Simulation summary

According to DFT (r2SCAN), VMnFeSn in F-43m (remark: doubtful: a missing or small moment may come from starting with too little spin, or none) has a mean density of states in a window of roughly ±0.2 eV centred on E_F of 0.087 states/eV per atom. At the r²SCAN+SOC level, IrNiCu in I4mm (2.5 GPa) shows a mean density of states in a window of roughly ±0.2 eV centred on E_F of 1.232 states/eV per atom and an average v_F of 2.548 10⁵ m/s. At the DFT (LDA) level, PdNiAgIn2 in P3m1 (at 4 GPa) shows a mean density of states in a window of roughly ±0.2 eV centred on E_F of 0.500 states/eV per atom. At the DFT (PBEsol) level, BaAuGe in P63/mmc shows a mean density of states in a window of roughly ±0.2 eV centred on E_F of 0.833 states/eV per atom, an orientationally averaged unscreened plasma frequency of 4.304 eV, an in-plane Drude plasma frequency of 5.128 eV, an ω_p ∥ c of 1.727 eV, an orientationally averaged ρλ figure of merit of 15.18 10⁻¹⁶ Ω m² and a ρ_0λ within the basal plane of 11.22 10⁻¹⁶ Ω m². At the DFT (PBEsol) level, Y4GaPS2 in P2/m shows a mean density of states in a window of roughly ±0.2 eV centred on E_F of 0.297 states/eV per atom, a VRH shear modulus G of 49.81 GPa, a Hill-averaged Young's modulus of 124.9 GPa, a Poisson's ratio (Hill) of 0.254, a polycrystalline P-wave velocity of 5.526 km s⁻¹ and a transverse elastic wave velocity in the polycrystal of 3.174 km s⁻¹. At the DFT (LDA) level, ZrGa2Al in P4/mmm shows a mean density of states in a window of roughly ±0.2 eV centred on E_F of 0.453 states/eV per atom. At the LAK level, A15 V3Pd shows a mean density of states in a window of roughly ±0.2 eV centred on E_F of 1.435 states/eV per atom. At the hybrid DFT (HSE06) level, WCoPt in Imm2 (uniaxially strained by -1% along [010]) shows a mean density of states in a window of roughly ±0.2 eV centred on E_F of 0.458 states/eV per atom, an average v_F of 6.446 10⁵ m/s, a strain energy per atom of 1.016 meV/atom and a uniaxial stress (+ tensile, − compressive) of -2.201 GPa. At the vdW-DF2 level, Cu2PtNiAl2 in P4mm shows a mean density of states in a window of roughly ±0.2 eV centred on E_F of 0.466 states/eV per atom. According to PBEsol+SOC, PtNi7 in Fm-3m has a mean density of states in a window of roughly ±0.2 eV centred on E_F of 1.615 states/eV per atom, a max. atomic spin moment m_s of 0.754 μ_B and a max. abs. orbital moment on a single atom of 0.083 μ_B. According to WC, Ti5AlC2 in P-6m2 (keeping the Zr5AlC2 lattice) has a mean density of states in a window of roughly ±0.2 eV centred on E_F of 0.879 states/eV per atom. At the vdW-DF-cx level, 1T-tantalum(IV) sulfide shows a mean density of states in a window of roughly ±0.2 eV centred on E_F of 0.469 states/eV per atom and an average v_F of 5.560 10⁵ m/s. According to DFT (LDA), Ge2SSeTe2 in P3m1 (keeping the Hf2SSeTe2 lattice) has a mean density of states in a window of roughly ±0.2 eV centred on E_F of 0.618 states/eV per atom. At the DFT (PBEsol) level, BaSr2Ga in P4/mmm shows a mean density of states in a window of roughly ±0.2 eV centred on E_F of 1.216 states/eV per atom, an average v_F of 2.599 10⁵ m/s, a VRH shear modulus G of 11.30 GPa, a Hill-averaged Young's modulus of 27.66 GPa, a C11 of 36.03 GPa and a C12 of 7.09 GPa. According to DFT (r2SCAN), Ti3W in Amm2 has a mean density of states in a window of roughly ±0.2 eV centred on E_F of 1.424 states/eV per atom, an average v_F of 2.554 10⁵ m/s, an orientationally averaged unscreened plasma frequency of 4.445 eV and an orientationally averaged ρλ figure of merit of 8.396 10⁻¹⁶ Ω m². At the HISS+SOC level, Lu2Rh2Sb in Immm (keeping the La2Rh2Sb lattice) shows a mean density of states in a window of roughly ±0.2 eV centred on E_F of 0.303 states/eV per atom. At the SCAN+rVV10 level, Zr3Te in Pm-3n shows a mean density of states in a window of roughly ±0.2 eV centred on E_F of 1.194 states/eV per atom. According to DFT (r2SCAN), Ga3B2NAs4 in R3m has a mean density of states in a window of roughly ±0.2 eV centred on E_F of 0.053 states/eV per atom. According to hybrid DFT (HSE06), ScCo3B2 in P6/mmm (uniaxially strained by +1% along [11-20]) has a mean density of states in a window of roughly ±0.2 eV centred on E_F of 0.269 states/eV per atom, a strain energy per atom of 1.004 meV/atom and a uniaxial stress (+ tensile, − compressive) of 3.480 GPa. At the HSE12s level, Ti2N (dititanium nitride) in P-3m1 shows a mean density of states in a window of roughly ±0.2 eV centred on E_F of 0.681 states/eV per atom and an average v_F of 3.094 10⁵ m/s. At the LDA (VWN) level, TaRu3 in P63/mmc shows a mean density of states in a window of roughly ±0.2 eV centred on E_F of 1.224 states/eV per atom. At the hybrid DFT (HSE06) level, In4NAs3 in Pmm2 shows a mean density of states in a window of roughly ±0.2 eV centred on E_F of 0.019 states/eV per atom. According to DFT (LDA), WRhPtNi in I-4m2 has a mean density of states in a window of roughly ±0.2 eV centred on E_F of 0.646 states/eV per atom and an average v_F of 3.998 10⁵ m/s. At the TASK level, Sc2HfInC in P4/mmm (uniaxially strained by +1.5% along [110]) shows a mean density of states in a window of roughly ±0.2 eV centred on E_F of 0.362 states/eV per atom.